gaseous Co(tBu-dad)2, name: bis(1,4-di-tert-butyl-1,4-diazabutadiene)cobalt
functional: ωB97M-V//ωB97X-D3(BJ)
remark: the quartet is spin-contaminated, so the true gap may differ much; spin-contaminated
ΔEel(doublet → quartet): 0.29 eV